First-principles data

Calculations on a surface Ru atom (bonded to 9 Ru, and to C of the adsorbate; 0.1 Å above the adsorbate-free surface's top heavy atom; one of 2 alike) beside reacted RuCpEt(CO)2 (split into C8H10ORu (on Ru) and CO (on Ru)) on bare Ru(0001) slab (adsorbate coverage of 0.99 per nm²) with RPBE ΔSCF on r2SCAN+rVV10 geometries (remark: its lab check passed, but had no case like this; other products may be lower) yield a Ru 3d5/2 core-level binding energy relative to E_F (calibrated against one experimental peak) of 279.60 eV and a Ru 3d5/2 chemical shift referenced to the substrate's own Ru 3d5/2 line of -0.40 eV.